{"compound": "Al(CH3CH(CH2)CH3)Cl2 fragment on the aluminum/Sc-terminated Al3Sc(111) surface", "method": "detailed balance with unit sticking on rev-vdW-DF2", "remark": "this method missed its lab check on binding energies", "log10 k_des(200 °C) in s⁻¹": -2.0, "log10 k_des(300 °C) in s⁻¹": 1.4, "log10 k_des(400 °C) in s⁻¹": 3.8}
{"compound": "InGaZnO4 with an amorphous structure", "system": "O atom (bonded to 1 In, 1 Ga and 2 Zn; to 1 Ga and 2 Zn without the defect; 2.89 Å from the defect) at interstitial H (charge -1; as H on metal; nearest metals Zn at 1.7 Å, Ga at 1.8 Å, Zn at 2.7 Å, Ga at 2.9 Å and Zn at 3.0 Å)", "method": "r²SCAN", "remark": "such values missed their lab check; a learned potential made the glass; usually not the lowest form at this charge", "¹⁷O QCC (C_Q) [MHz]": 2.06, "η (EFG)": 0.49}
{"compound": "titanium(III) nitride", "space_group": "#225", "system": "cobalt diffusing by the vacancy mechanism, N-site substitutional–vacancy pair, vacancy also on the N site", "method": "RPBE on r2SCAN geometries", "remark": "not checked against measurements", "solute–vacancy binding energy (positive = attractive) [eV]": 0.03}
{"compound": "gas-phase dissociation Mo(CO)4(PMe3)⁺ → Mo(CO)3(PMe3) + CO⁺", "method": "ωB97M-V//ωB97X-D3(BJ)", "remark": "not checked against measurements; far from the other functionals", "0 K dissociation energy [eV]": 8.81}
{"compound": "wurtzite GaN", "space_group": "P63mc", "system": "Gd on Ga's site", "method": "HSE", "Gd–N nearest-neighbour bond length for charge 0 [Å]": 2.16, "Gd displacement from the ideal lattice site, charge state 0 [Å]": 0.03}
{"compound": "bare W(110)", "system": "reaction Ru(EtCp)2 → Ru(EtCp)* + EtCp* (Ru(EtCp)2 = bis(ethylcyclopentadienyl)ruthenium) at a full inhibitor layer of trimethoxy(propyl)silane (bound by Si(nPr)(OMe)3 → SiC5H13O2* + CH2O* + ½ H2; 2.0 per nm²), 1.48 nm² cell", "method": "optB88-vdW//r2SCAN+rVV10", "remark": "not checked against measurements; a structure isn't fully relaxed; from a constrained structure, not a true saddle; includes a rearrangement of the surface; the inhibitors move aside, over an unknown barrier", "apparent barrier (transition state vs. separated reactants) [eV]": 3.23, "activation barrier from the adsorbed state [eV]": 4.53, "transition-state destabilization by the inhibitor (positive if raised), inhibited minus uninhibited surface at their respective best sites [eV]": 5.99}
{"compound": "a-Si3N4 with 4.3 NH2/nm² and 4.3 NH/nm²", "system": "Ga atom (bonded to 3 C, and to N of the surface) of intact adsorbed GaMe3, 0.86 nm⁻² coverage", "method": "PBEsol ΔSCF on r2SCAN+rVV10 geometries", "remark": "not checked against measurements; one small patch, and a learned potential made the glass; the surface is metastable, as it has a lower form", "Ga 2p3/2 core-level shift with respect to Ga bound to 3 C in gaseous Ga(CH3)3 [eV]": -2.95}
{"compound": "rearranged form of hydroxylated hexagonal La2O3(0001), with OH, after adsorbing 0.8 HCl per nm²", "system": "reaction HCl(g) → HCl(surface, split or whole), 1.20 nm² cell", "method": "RPBE//r2SCAN+rVV10", "remark": "not checked against measurements", "integral reaction energy at this coverage, averaged from zero coverage [eV]": -1.71}
{"compound": "3-atom Ru cluster on α-cristobalite SiO2(101) with 4.9 F per 100 Å²", "system": "minimum-energy configuration found, non-reacted with the surface", "method": "rev-vdW-DF2", "remark": "the same calculation in r2SCAN+rVV10 missed its lab check; rests on an intact structure that is metastable against reacting with the surface", "E/atom above the bulk metal [eV]": 4.14, "E_bind per atom, free-atom reference (positive = stable) [eV]": 3.02}
{"compound": "cuprite (red copper oxide)", "system": "chromium in an interstitial position", "method": "HSE", "remark": "a lower state may be missing; a further charge may be stable; this method missed its lab check", "lowest stable net charge [e]": 0.00}
{"compound": "gas-phase reaction between OsO4 and SiH4 yielding the addition product OsH(O)3(SiH3O)", "method": "PW6B95-D3(BJ)//ωB97X-D3(BJ)", "remark": "not checked against measurements", "ΔH‡(298 K) relative to separated reactants on the singlet surface [kJ mol⁻¹]": 127.5}
{"compound": "unsupported (011) nanosheet comprising 8 cationic layers of m-HfO2 (P21/c)", "system": "exchange of one O for 2 F on both faces, 3 per face per 37 Å² cell", "method": "r2SCAN+rVV10", "remark": "not checked against measurements", "specific surface energy (mean of both faces, relative to the crystal and free HF and H2O at 0 K) [J m⁻²]": -0.69, "ΔE vs. bulk m-phase (P21/c) and free HF and H2O at 0 K [meV per cation]": -200.4, "surface reaction energy for HF on the bare film, per O swapped for 2 F with H2O eliminated (negative if downhill) [eV]": -2.073, "magnitude of the vacuum-level step across the film [eV]": 0.00, "IE shift vs. bare film (from bulk E_v, avg. of both faces) [eV]": 3.39}
{"compound": "strained Si(001)-2x1:H (+3.0% in-plane, negative for compression)", "system": "reaction SiCl2(g) + H* → SiHCl2* (insertion in a surface bond) at a surface Si atom, 2.51 nm² surface cell", "method": "RPBE//r2SCAN+rVV10", "remark": "not checked against measurements", "activation energy from the adsorbed state [eV]": 0.50, "apparent activation energy (TS relative to the separated reactants) [eV]": 0.71, "reverse barrier height E_b,rev [eV]": 1.81, "overall reaction barrier, maximum energy rise from any state to a subsequent state [eV]": 0.71}
{"compound": "F in place of one Ti atom 4.2 Å below the Al-terminated γ-TiAl(110) surface", "system": "indices of the four-atom cell, F relaxes off the site", "method": "RPBE on rescaled rev-vdW-DF2 geometries", "remark": "the same calculation in rev-vdW-DF2 missed its lab check on pure metals", "energy to replace one titanium atom with fluorine, referred to gaseous HF less half a molecule of H2 and to solid titanium [eV]": 1.85}
{"compound": "amorphous Al2O3/amorphous In3GaZn2O8 heterostructure", "system": "model's 8 O atoms bonded to two Al and one In in the amorphous Al2O3 in a stack", "method": "PBEsol on HSE06 geometries", "remark": "atoms' shifts narrowly missed their lab check; one small model of the interface; includes this model's interface dipole", "average O 1s binding-energy shift in the initial-state approximation, referenced to the mean of the oxygen atoms inside the amorphous In3GaZn2O8 [eV]": -0.49, "min. initial-state O 1s CLS (vs. a-In3GaZn2O8 interior average) [eV]": -0.91, "maximum O 1s binding-energy shift in the initial-state approximation, referenced to the mean in the amorphous In3GaZn2O8 interior [eV]": -0.14}
{"compound": "SiHI* on Si-terminated NiSi2(111)", "method": "rev-vdW-DF2", "remark": "this method missed its lab check; some starts fell apart, so it may be short-lived", "ΔE_form with SiH4, HI and H2 gases as the energy reference [eV]": -1.18}
{"compound": "a-InGaZnO (In:Ga:Zn = 10:1:1)", "system": "O atom (neighbours Ga at 1.86 Å (which has 4 O), In at 2.08 Å (3 O), In at 2.10 Å (4 O); 3.23 Å from the defect) at an O vacancy holding one H (charge 0; as H on metal; the missing O was bonded to 3 In; nearest metals In at 2.1 Å, In at 2.1 Å, In at 3.1 Å, In at 3.7 Å and Ga at 3.7 Å)", "method": "r²SCAN", "remark": "not checked against measurements; a learned potential made the glass; it may ionize in a larger cell; this form is never the stable one in HSE06", "isotropic hyperfine interaction constant of the ¹⁷O nucleus [MHz]": -73.4, "smallest-magnitude principal component of the oxygen-17 hyperfine interaction [MHz]": -66.7, "¹⁷O HFC tensor principal value of intermediate magnitude [MHz]": -67.0, "oxygen-17 principal hyperfine parameter A of largest magnitude [MHz]": -86.4}
{"compound": "the reaction Ru(PF3)2* → Ru(PF3)* + PF3* on Ru/Si-terminated CsCl-type RuSi(110)", "method": "r2SCAN+rVV10//rev-vdW-DF2", "remark": "this method puts whole depositions too far uphill", "reaction energy for separately adsorbed reactants and products [eV]": 0.34}
{"compound": "breakup of surface-bound SiBr3 into surface-bound SiBr2 and Br fragments on (021)-oriented, Si-terminated C49 TiSi2 (crystal axes chosen so that a < c < b)", "method": "harmonic transition-state theory on r2SCAN+rVV10//rev-vdW-DF2", "remark": "the same calculation in rev-vdW-DF2 missed its lab check on barriers; the saddle is mainly another motion than the bond's breaking", "log10 of the rate constant of the forward reaction in s⁻¹ at 200 °C": 7.5, "log10 of the rate constant of the forward reaction in s⁻¹ at 300 °C": 8.4, "log10 of the rate constant of the forward reaction in s⁻¹ at 400 °C": 8.9, "300 °C reverse rate constant per site at unit coverages, log10(k/s⁻¹)": 1.2}
{"compound": "Si(001)–SiO2 interface model 2", "system": "Si atom (bonded to 3 O at 1.62 to 1.64 Å and 1 Si at 2.41 Å; 0.2 Å into the Si from the interface) in a stack", "method": "HSE06 ΔSCF", "remark": "atoms' shifts narrowly missed their lab check; one small model of the interface; the frozen core made Si's shifts 12% too large in test molecules", "ΔBE(Si 2p) vs. the mean in the Si interior [eV]": 2.65}
{"compound": "tetragonal perovskite barium metatitanate", "system": "substitutional aluminum impurity at the barium site", "method": "DD-RSH-CAM", "remark": "the perfect host is probably unstable at 0 K; this method missed its lab check", "(+/0) donor level above the valence band [eV]": 3.65, "(+/0) donor level below the conduction band [eV]": 0.70}
{"compound": "gas-phase reaction Ti(iPr)(OMe)3 → Ti(OMe)3 + iPr", "method": "PBE0-D3(BJ)", "reaction enthalpy for bond cleavage at 298 K [kJ mol⁻¹]": 197.8, "reaction entropy change at 298 K, 1 bar [J/(mol K)]": 219}
{"compound": "the gas-phase ligand exchange MoO2Br2 + SiH2I2 → MoO2BrI + SiH2BrI", "method": "PBE0-D3(BJ)//ωB97X-D3(BJ)", "remark": "not checked against measurements", "enthalpy change of the reaction at 298 K [kJ mol⁻¹]": -4.8}
{"compound": "intermediate of the gas-phase ligand exchange Mo(CH2CHCH2)Cp(CO)2 + BH3 → MoHCp(CO)2 + BH2CH2CHCH2", "system": "2S+1 = 1, both reactant-side and product-side bonds present", "method": "ωB97X-D3(BJ)", "B-C internuclear distance for the bond formed in going from reactants to products [Å]": 1.62, "boron-carbon bond order from Mayer analysis for the bond that the reaction forms": 0.99}